Simulation summary

## wurtzite AlAs (11-20), 10.0 Å film
DFT-r2SCAN results
ionization energy: 5.74 eV
expt.: AlAs (F-43m): ionisation energy 6 eV

## rock-salt RbH (110), 6.3 Å film
r²SCAN+rVV10 results
ionization energy: 3.23 eV

## chromium bromide (CrBr3) (No. 148), isolated sheet, 1 layer
HSEsol results
ionization energy: 7.55 eV

## R-Nb2O5 (100) (No. 12), 6.4 Å film
RPBE results
ionization energy: 5.39 eV
expt.: Nb2O5 (phase not stated): ionisation energy 7.79 eV

## ferroelectric orthorhombic ZrO2 (100), 5.3 Å film
DFT (LDA) results
ionization energy: 7.76 eV

## Zn5S4Te (100) (No. 119), 7.8 Å film
DFT-PBEsol results
ionization energy: 5.04 eV

## wurtzite GaP (P63mc), (10-10) surface, 13.3 Å film
HSE06@PBE results
ionization energy: 5.63 eV
expt.: GaP (F-43m): ionisation energy 6 eV (approximate)

## tetragonal MgH2 (001), 12.0 Å film
PBE+D3 results
ionization energy: 5.24 eV